dissociation of adsorbed NO into adsorbed N and O on Si-terminated TaSi2(10-12) by harmonic transition-state theory on RPBE//rev-vdW-DF2 (remark: the surface itself rearranges) => log10 of the forward rate constant in s⁻¹ (200 °C) 10.9, log10 of the forward rate constant in s⁻¹ (300 °C) 11.3, log10 of the forward rate constant in s⁻¹ (400 °C) 11.6, log10 of the backward rate constant in s⁻¹ (300 °C, per site at unit coverages) -16.1
bare ruthenium(0001), tricarbonyl(trimethylenemethane)ruthenium adsorbed on a full inhibitor layer of iodoethane (bound by EtI → C2H4* + I* + ½ H2; 2.5 per nm²), less one molecule per cell,, lateral cell area 1.57 nm², under 10 Pa of gas by transition-state theory on optB88-vdW//r2SCAN+rVV10 (remark: not checked against measurements; the inhibitors move aside, over an unknown barrier; with estimated vibrations) => log10 of the equilibrium fractional coverage by the intact molecule, ignoring reactions (250 °C) 0.0
InGaZnO4 (amorphous, low density, 5.53 g/cm³), O atom (bonded to 1 In, 1 Ga and 1 Zn; to 1 In, 1 Ga and 2 Zn without the defect; 2.74 Å from the defect) at an O vacancy holding one H (charge +1; as H on metal; the missing O was bonded to 2 In and 1 Ga; nearest metals In at 2.0 Å, In at 2.2 Å, Ga at 2.9 Å, Ga at 3.1 Å and Zn at 3.2 Å) by r2SCAN (remark: such values missed their lab check; a learned potential made the glass) => quadrupole coupling C_Q of ¹⁷O 3.92 MHz, field-gradient asymmetry η 0.71
bare W(110), O atom (bonded to C; one of 3 alike) of intact adsorbed Mo(CO)6, coverage 0.88 per nm² by r2SCAN on r2SCAN+rVV10 geometries (remark: at best metastable, as a reacted form is lower) => Bader charge of O (ground state) -1.12 e, range of the initial-state O 1s shifts over the like atoms (highest less lowest) 0.10 eV
amorphous WO3 with 4.1 OH per nm² (a model of tungsten's native oxide), reaction MoCl5 → MoCl4* + Cl* at a full inhibitor layer of butylphosphonic acid (bound by BuPO3H2 + OH* → PC4H10O3* + H2O; 1.4 per nm²), less one molecule per cell,, 1.46 nm² cell, gas at 10 Pa by transition-state theory on rev-vdW-DF2//r2SCAN+rVV10 (remark: not checked against measurements; an unconfirmed saddle; one patch of a glass that a learned potential made; with estimated vibrations) => log10 of the rate constant of the reaction from the adsorbed state in s⁻¹ (400 °C) 12.5
Si [Fd-3m], cleavage through a sheet of Ge on Si sites in the (111) plane, 1.95 Ge per nm² or 1 per 4 primitive cells of the plane, neutral cell, cut between atomic planes 2.36 Å apart by r2SCAN (remark: not checked against measurements) => change in the rigid work of separation per Ge atom (from the pure crystal's) -0.16 eV, peak traction (in rigid separation) 21.9 GPa, relative change in the peak traction (from the pure crystal's) -1.6 %
gas-phase negative ion formation via e⁻ + MoF4 → MoF3⁻ + F by ωB97M-V//ωB97X-D3(BJ) (remark: not checked against measurements; a ground state's spin is unsure) => thermochemical threshold energy at 0 K 3.30 eV
4H-SiC, Zn substituting for Si (ZnSi), 4H, hexagonal silicon site, -2 charge state, defect density 1e20 cm⁻³, electron-phonon scattering neglected by PBEsol (partly with r2SCAN force constants) + T-matrix and Boltzmann transport (remark: the same calculation in r2SCAN missed its lab check on dopants that give free carriers; the defect's scattering is probably a little low; from a small supercell, whose images affect the defect strongly) => mean phonon-defect scattering rate (2 THz) 0.27 ns⁻¹, mean phonon-defect scattering rate (3 THz) 2.4 ns⁻¹, mean phonon-defect scattering rate (4 THz) 23 ns⁻¹, mean phonon-defect scattering rate (6 THz) 180 ns⁻¹, mean phonon-defect scattering rate (8 THz) 78 ns⁻¹, mean phonon-defect scattering rate (12 THz) 89 ns⁻¹
bare C54-TiSi2(001), tetrakis(dimethylamido)hafnium adsorbed on a full inhibitor layer of trimethoxy(propyl)silane (bound by Si(nPr)(OMe)3 → SiC5H13O2* + CH3O*; 1.3 per nm²), 1.57 nm² cell by transition-state theory on r2SCAN+rVV10 (remark: not checked against measurements; the slab has a lower form; with estimated vibrations) => Arrhenius activation energy of molecular desorption (250 °C) 0.67 eV, log10 of the prefactor of molecular desorption in s⁻¹ (250 °C) 19.1, log10 of the rate constant of molecular desorption in s⁻¹ (150 °C) 11.0, log10 of the rate constant of molecular desorption in s⁻¹ (250 °C) 12.6
a-SiO2 (4.1 OH/nm²), reaction O-H* + MoO2Cl2 → O-MoO2Cl* + HCl at a full inhibitor layer of benzotriazole (bound by benzotriazole + OH* → C6H4N3* + H2O; 2.1 per nm²), less one molecule per cell,, 1.45 nm² surface unit cell by ωB97M-V//r2SCAN+rVV10 (remark: not checked against measurements; one patch of a glass that a learned potential made; the reference layer relaxed to a lower form; the slab has a lower form) => transition-state energy (relative to the separated reactants) 0.37 eV, activation barrier (from the adsorbed state) 1.29 eV, reaction energy (from the separated reactants to the adsorbed products) -0.13 eV, reaction energy (from the separated reactants to the separated products) 0.18 eV
the gas-phase reaction Co(MeCp)(CO)2 → Co(MeCp)(CO) + CO by a collision-limit estimate on ωB97M-V//PBE0-D3(BJ) (remark: not checked against measurements; unsure, as CCSD(T) disagrees) => log10 of an upper bound on the high-pressure rate constant in s⁻¹ (200 °C) 6.0, log10 of an upper bound on the high-pressure rate constant in s⁻¹ (300 °C) 8.2, log10 of an upper bound on the high-pressure rate constant in s⁻¹ (400 °C) 9.8
theta-Al2O3, interstitial As (As_i), in the energetically most favorable arrangement on its migration route by PBEsol (remark: a rival form or path lies close; not checked against measurements) => relaxation volume (charge -1, Fermi level at the valence band top) 27.2 Å³, relaxation volume (charge -1, Fermi level at the conduction band bottom) 20.0 Å³